We ran r²SCAN shifted to the HSE06 gap on triclinic barium indium fluoride (Ba<sub>2</sub>InF<sub>8</sub>) (P-1) and found that its refractive index n at 46° from [100] (λ = 589 nm) is 1.51, its RI at 589 nm (51° from the c axis) is 1.52 and its index of refraction at 589 nm along a principal axis tilted 43° from b is 1.72.
When orthorhombic niobium oxyphosphate is calculated with r²SCAN shifted to the HSE06 gap, the refractive index n<sub>a</sub> at 589 nm is 1.92, the refractive index for 589 nm light polarised parallel to the b-axis is 1.99 and the refractive index n<sub>c</sub> at 589 nm is 1.94.
We ran r²SCAN+rVV10 shifted to the HSE06 gap on triclinic C<sub>18</sub>H<sub>20</sub>N<sub>4</sub>O<sub>8</sub> (P-1) and found that its refractive index n at 18° from [100] (λ = 589 nm) is 1.58, its index of refraction at 589 nm along a principal axis tilted 6° from b is 1.82 and its RI at 589 nm (19° from the c axis) is 1.98.
We ran r²SCAN+rVV10 shifted to the HSE06 gap on Cs2FeTiS4 (Fddd) and found that its refractive index n<sub>a</sub> at 589 nm is 2.94, its refractive index for 589 nm light polarised parallel to the b-axis is 2.04 and its refractive index n<sub>c</sub> at 589 nm is 2.00.
When monoclinic Ag(C<sub>8</sub>H<sub>6</sub>ON<sub>4</sub>S)(PF<sub>6</sub>) (Cm) is calculated with r²SCAN+rVV10 shifted to the HSE06 gap, the RI at 589 nm (49° from the c axis) is 1.72, the refractive index n at 27° from [100] (λ = 589 nm) is 1.90 and the refractive index for 589 nm light polarised parallel to the b-axis is 1.92.
We ran r²SCAN+rVV10 shifted to the HSE06 gap on C16H14N2O3S2 (P-1) and found that its refractive index n at 29° from [100] (λ = 589 nm) is 1.72, its RI at 589 nm (42° from the c axis) is 1.87 and its index of refraction at 589 nm along a principal axis tilted 46° from b is 2.11.
When tetragonal cadmium zinc fluoride (CdZnF<sub>4</sub>) (I4<sub>1</sub>/a) is calculated with r²SCAN shifted to the HSE06 gap, the real part of the refractive index at 589 nm with the electric field perpendicular to c is 1.56 and the refractive index n<sub>c</sub> at 589 nm is 1.55.
When Sr2MnF6 (P42/mnm) is calculated with r²SCAN+U shifted to the HSE06 gap, the real part of the refractive index at 589 nm with the electric field perpendicular to c is 1.43 and the refractive index n<sub>c</sub> at 589 nm is 1.46.